DFT results

r²SCAN+rVV10 predicts that the reaction Si-O + HCl → Si-Cl + H-O of one molecule with one Si-O bond in Si40O40N18C10H14 model of amorphous SiOCN with 11 at.% hydrogen (one representative 1.66 Å bond in a 120° Si–O–Si linkage, with 2 O, 1 N and 1 C ligands on the attacked Si and 2 Si on the leaving O) (remark: the glass is a bond-switching model; the highest of 2 saddles; rough, as the saddle's unstable mode wasn't resolved) has a ZPE correction to the barrier measured from the separated reactants (free gas and empty glass) of 0.13 eV. r²SCAN+rVV10 predicts that the reaction Ru(EtCp)2 → Ru(EtCp)* + EtCp* (dissociative adsorption) on Ir(111) clean surface (surface cell area 1.02 nm²) (remark: crowded by its periodic images) has a ZPE(TS) − ZPE(separated reactants) of -0.15 eV. r²SCAN+rVV10 gives the etch step (*N)2SiF2 + HF(g) + HF(g) → (*N)SiF3 + *NH + HF(g) (HF breaking the Si-N back bond, with a second HF as the proton's relay; once the site has reacted with 1 HF) on amorphous Si3N4 with NH2 and NH surface densities of 4.3 and 4.3 nm⁻² (central Si with r(Si–F) = 1.59, 1.60 Å and r(Si–N) = 1.71, 1.73 Å before reaction, scissile bond 1.71 Å, A_cell = 1.16 nm²) (remark: one patch of a glass that a learned potential made; one site of one small amorphous model; the surface is metastable, as it has a lower form) a ΔZPE (separated reactants → TS) of 0.14 eV. r²SCAN+rVV10 predicts that the reaction Sn-O + H2 → Sn-H + H-O of one molecule with one Sn-O bond in amorphous ZnSnO3 (at one 1.96 Å bond picked for a low product, with the attacked Sn bonded to 5 O, and the leaving O to 1 Sn and 2 Zn at angles of 110° and 112° to the bond) (remark: a learned potential made the glass; other bonds change too; reducing the cations instead may be far more favourable; the attacked bond doesn't fully break) has a ZPE correction to the barrier measured from the separated reactants (free gas and empty glass) of 0.16 eV and a zero-point energy correction to the reaction energy (relative to the free gas and the empty glass) of 0.24 eV. r²SCAN+rVV10 gives the etch step F(g) → F (on its neighbour Si), with none of the surface's bonds parted (the first reaction of F• near the Si-Si dimer bond of (*Si)2(*SiI)SiI) on Si(100)-(2×1):I with one I on each dimer atom (surface unit cell of 1.18 nm²) (remark: includes the strain of a crowded layer; its electronic state is in doubt; the etchant has already bound at the start; the saddle covers only a later part of the step; the saddle may be that of another motion) a ΔZPE of the transition state relative to the separated reactants of 0.02 eV. r²SCAN+rVV10 predicts that the reaction Si-C + H2S → Si-SH + H-C of one molecule with one Si-C bond in H-free a-SiO_xC_y with 9 at.% C (cell composition Si42C10O64) (d(Si–C) = 1.97 Å at one site picked for a low product energy, attacked Si coordination 3 O + 1 C, leaving C coordination 4 Si, ∠ to bond 100°, 110°, 111°) (remark: the glass is a bond-switching model; the highest of 2 saddles) has a ZPE correction to the barrier measured from the separated reactants (free gas and empty glass) of 0.03 eV. r²SCAN+rVV10 predicts that the reaction Si-O + H2 → Si-H + H-O of one molecule with one Si-O bond in SiOₓ glass (x = 1.5, simulated as Si44O66) (single typical site: bond length 1.6 Å, Si under attack with 4 O neighbors, departing O with 2 Si neighbors and a bond angle of 156°) (remark: the glass is a bond-switching model; the attacked bond doesn't fully break; a higher saddle may lie on the way) has a ZPE correction to the barrier measured from the separated reactants (free gas and empty glass) of 0.14 eV. r²SCAN+rVV10 gives the reaction H2O(g) → OH* + H* (dissociative adsorption) at the two atoms of one dimer (bare As and bare As) on clean β2(2×4)-reconstructed InAs(001) (dimer of the uppermost layer, lateral cell area of 2.96 nm²) a ZPE(TS) − ZPE(separated reactants) of -0.09 eV and a zero-point vibrational energy (ZPVE) correction to the reaction energy of the product relative to the separated reactants of -0.04 eV. r²SCAN+rVV10 predicts that the reaction Zr-O + CH3OH → Zr-OCH3 + H-O of one molecule with one Zr-O bond in glassy ZrO2 (for cleavage of one 2.02 Å bond selected for a low transition-state energy, where the attacked Zr has 6 O neighbors and the departing O has 3 Zr neighbors, with angles of 130° and 132° to the bond at that O) (remark: a learned potential made the glass; other bonds change too; the attacked bond doesn't fully break) has a ZPE correction to the barrier measured from the separated reactants (free gas and empty glass) of 0.01 eV and a zero-point energy correction to the reaction energy (relative to the free gas and the empty glass) of 0.11 eV. r²SCAN+rVV10 predicts that the reaction Ge-S + HBr → Ge-Br + H-S of one molecule with one Ge-S bond in glassy GeS2 (single typical site: bond length 2.21 Å, Ge under attack with 4 S neighbors, departing S with 2 Ge neighbors and a bond angle of 98°) (remark: a learned potential made the glass; leaves out any barrier to the bond's final parting) has a ZPE correction to the barrier measured from the separated reactants (free gas and empty glass) of 0.02 eV. r²SCAN+rVV10 predicts that the ligand transfer O* + BBr3 → O-BBr2* + Br*, which hands Br to a top Hf atom (originally bonded to 6 O) on unmodified (-111) face of monoclinic-phase HfO2 (surface unit cell of 1.31 nm²) (remark: the saddle covers only a later part of the step) has a ΔZPE of the transition state relative to the separated reactants of 0.04 eV. r²SCAN+rVV10 gives the reaction Zn-O + HF → Zn-F + H-O of one molecule with one Zn-O bond in glassy Zn2SiO4 (attack at the Zn of one ZnO4 unit, on a typical 1.95 Å bond whose leaving O is linked to 1 Si and 2 Zn at 109° and 135° to it) (remark: a learned potential made the glass; other bonds change too; rough, as the saddle's unstable mode wasn't resolved; the attacked bond doesn't fully break; a higher saddle may lie on the way) a ZPE correction to the barrier measured from the separated reactants (free gas and empty glass) of 0.09 eV. r²SCAN+rVV10 predicts that the reaction C=C + HBr → C(Br)-CH of one molecule with one C=C bond in a-C:H network whose H atomic fraction is 36% (represented by C96H54) (typical C=C site, d = 1.32 Å, attacked C bonded to 3 C, opposite C bonded to 3 C at 116° and 126° to the C=C bond) (remark: the glass is a bond-switching model; rough, as the saddle's unstable mode wasn't resolved) has a ZPE correction to the barrier measured from the separated reactants (free gas and empty glass) of 0.18 eV. r²SCAN+rVV10 gives the reaction Si-O + H2O → Si-OH + H-O of one molecule with one Si-O bond in glassy TiSi2O6 (single site picked for low TS energy, d(Si–O) = 1.61 Å, attacked Si coordination 4 O, leaving O coordination 1 Si + 2 Ti, angles to the bond at that O = 111°, 138°) (remark: a learned potential made the glass; other bonds change too; the attacked bond doesn't fully break; counted from a lower form of the glass) a ZPE correction to the barrier measured from the separated reactants (free gas and empty glass) of 0.08 eV and a zero-point energy correction to the reaction energy (relative to the free gas and the empty glass) of 0.13 eV. r²SCAN+rVV10 gives the etch step (*Si)GeCl3 + Cl(g) → *Si• + GeCl4(g) (Cl• breaking the last Ge-Si back bond, from the Ge side; once the site has reacted with 2 Cl2) on Si0.5Ge0.5(100)-(2×1), with one Cl on each dimer atom (at a site where one Ge atom starts bonded to Cl at 2.17, Cl at 2.18, Cl at 2.19, Si at 2.53 Å, 1.22 nm² cell) (remark: includes the strain of a crowded layer; one random arrangement of the alloy; without the halogen atom's spin-orbit coupling) a ΔZPE of the transition state relative to the separated reactants of 0.00 eV, a zero-point energy change upon adsorption prior to reaction of 0.01 eV and a zero-point vibrational energy correction to the overall reaction energy, separated reactants to separated products of 0.02 eV. r²SCAN+rVV10 gives the reaction As-As + HF → As-F + H-As of one molecule with one As-As bond in glassy As2Se3 (typical homopolar bond of 2.51 Å, target As with 2 Se and 1 As neighbours, departing As with 2 Se and 1 As making 94° and 101° with the bond) (remark: a learned potential made the glass; the highest of 3 saddles; a higher saddle may lie on the way) a ZPE correction to the barrier measured from the separated reactants (free gas and empty glass) of -0.01 eV.